Within hybrid DFT (HSE06), diaspore (AlO(OH)) in Pnma, No. 62 is found to have a calculated band gap of 7.63 eV.
Within r2SCAN+rVV10, Ga4AlAs5 in Cmc21 is found to have a calculated band gap of 1.32 eV. Measurements on Al0.2Ga0.8As (alloy, F-43m) find a band gap of 1.7 eV (film, host layers of quantum well solar cell).
InSnF3 in P4/nmm was studied in hybrid DFT (HSE06), where its calculated band gap equals 4.02 eV.
defect chalcopyrite HgAl$_2$Se$_4$ was studied in hybrid DFT (HSE06), where its calculated band gap equals 2.46 eV.
Within hybrid DFT (HSE06), CuBe2AlTe4 in I-42m is found to have a calculated band gap of 2.33 eV.
Within hybrid DFT (HSE06), Cs3ScICl5 in P21/m is found to have a calculated band gap of 4.68 eV.
cubic La$_2$ScMg in Fm$\bar{3}$m, No. 225 was studied in DFT (PBE), where its calculated band gap equals 0.00 eV.
Within DFT (r2SCAN), Hf2CSe in P63/mmc is found to have a calculated band gap of 0.00 eV.